First-principles data

| Compound | Space group | System | Method | Remark | Result |
|---|---|---|---|---|---|
| Sc₂VFeO₆ | P2₁/c, no. 14 | - | HSE | doubtful | calculated band gap 1.79 eV |
| MgSc₅Se₆ | C2/m, no. 12 | neutral selenium self-interstitial, 36 atoms per supercell | HSE | - | average DOS within approximately ±0.4 eV of the Fermi level 0.364 states/eV per atom |
| Ba2CuP2O8 | - | (001) film, about 13 Å thick | GGA-PBEsol | not the ground state | highest spin moment of any atom 0.616 Bohr magnetons |
| Hf₂CoNiSi₄ | Pm, no. 6 | - | HSE | - | average DOS within approximately ±0.4 eV of the Fermi level 0.260 states/eV per atom |